First-principles data

* low-density a-InGaZnO4 (ρ = 5.24 g/cm³), Ga atom (bonded to 3 O and 1 H; to 4 O without the defect; 1.84 Å from the defect) at an O vacancy holding one H (charge -1; as H on metal; the missing O was bonded to 2 Ga and 1 Zn; nearest metals Ga at 1.8 Å, Ga at 1.9 Å, Zn at 2.4 Å, Zn at 3.1 Å and Zn at 3.3 Å): r²SCAN (remark: such values missed their lab check; a learned potential made the glass; metals trap two of the electrons, and in HSE06 such forms are almost never as stable as charge +1) ⁷¹Ga QCC (C_Q) 38.0 MHz, asymmetry parameter η of the electric field gradient tensor 0.49